Simulation summary

C8H20Br2N2 (P21/c) | r2SCAN+rVV10 | electron mass parallel to the b-axis 0.72 mₑ | electron effective mass along an axis tilted 9 degrees from [101] 1.1 mₑ | electron effective mass along an axis tilted 25 degrees from [10−1] 7.2 mₑ
Zn(AsF6)2 (P-1) | r2SCAN + SOC | VB spin splitting 0.00 meV | k-linear spin-splitting coefficient of the valence band 0.00 eV Å | spin-orbit-induced spin splitting in the conduction band 0.00 meV | linear spin-splitting coefficient of the conduction band 0.00 eV Å
Zr3Sn (Pmmn), 119Sn Mössbauer parameters | r2SCAN | Sn Mössbauer isomer shift with respect to CaSnO3 or SnO2 1.51 mm/s | tin quadrupole splitting Δ 0.38 mm/s | Vzz(Sn) 3.96 ×10²¹ V/m² | Sn quadrupolar asymmetry parameter ηQ 0.98
C15H11FN2O3S (P-1) | r2SCAN+rVV10 | effective mass of holes at 2° to the b-axis 9.8 mₑ
C20H23N3O7 (P1) | r2SCAN+rVV10 shifted to the HSE06 gap | direct optical absorption onset E_onset at 1 μm⁻¹ 2.92 eV | calculated energy difference ΔE (absorption onset minus band gap) 0.02 eV | direct optical absorption onset E_onset at 10 μm⁻¹ 3.00 eV | α at 589 nm (direct transitions only) 0.00 per μm | maximum theoretical PV efficiency for a 0.5-micrometer-thick absorber (direct absorption only) 3.6 %
C11H10N2O (Cc) | r2SCAN+rVV10 | first-neighbor distance r(C–H) 1.08 Å | first-neighbor distance r(C–O) 1.23 Å | first-neighbor distance r(C–N) 1.38 Å | minimum C–C interatomic distance 1.39 Å | minimum N–N interatomic distance 1.42 Å
Cs2ZrBi2 (Ibam) | r2SCAN+rVV10 shifted to the HSE06 gap | refractive index in the long-wavelength limit 2.96 | ε_inf 8.78 | real part of the complex refractive index at 589 nm 3.01 | double refraction at long wavelengths 1.172 | Δn(589 nm) 0.983 | direct optical absorption onset E_onset at 1 μm⁻¹ 0.76 eV
C11H19NO8 (P21) | r2SCAN+rVV10 | me* along a 30 mₑ
Cs2PbZr3O8 (R3m) | r2SCAN | effective mass of electrons 0.73 mₑ
CaPt4Bi12 (Im-3) | r2SCAN+rVV10 | mean Bader effective charge QB of Ca 1.40 e | mean Bader effective charge QB of Pt -0.89 e | mean Bader effective charge QB of Bi 0.18 e
NaMnZrS3 (Cmcm) | r2SCAN | net magnetization 0.7 μB per atom
Rb3Pr2BiS6 (C2/m) | r2SCAN+rVV10 | mean Bader effective charge QB of Rb 0.80 e | mean Bader effective charge QB of Pr 1.97 e | mean Bader effective charge QB of Bi 1.38 e | mean Bader effective charge QB of S -1.29 e
Cu2AgGa2 (Cmmm) | r2SCAN | unscreened Drude plasma frequency ħω_p 7.44 eV | minimum principal-axis bare plasma energy ħω_p,min 6.28 eV | lowest plasmon excitation energy 13.15 eV | plasmonic figure of merit −ε′/ε″ at 633 nm 0.72 | fraction of incident sunlight absorbed by an opaque specimen 26 % | visible transmittance T_vis at a film thickness of 10 nm 22 %
Zr3Nb2Ga3 (P63/mcm) | r2SCAN | perceptual lightness L* 79 | a* coordinate in CIELAB color space -1 | CIELAB yellow-blue coordinate b* 6 | CIELAB chroma 7
CsRbHfSe3 (C2/c) | r2SCAN+rVV10 | ΔE(VB1–VB2) 0.09 eV
HfTeSe4 (P2/m) | r2SCAN+rVV10 | elastic stiffness C46 -5.5 GPa